{"compound": "bare Co(0001)", "system": "ordered monolayer of the phosphonic acid C8H19O3P (R-PO(OH)2 → RPO3* + H2, R = octyl), 3.17 molecules per nm², 1 per cell", "method": "optB88-vdW on rev-vdW-DF2 geometries", "remark": "not checked against measurements; uncertain by about 0.2 μB", "change in the ferromagnetic slab's spin moment on coating [μB per molecule]": 0.1}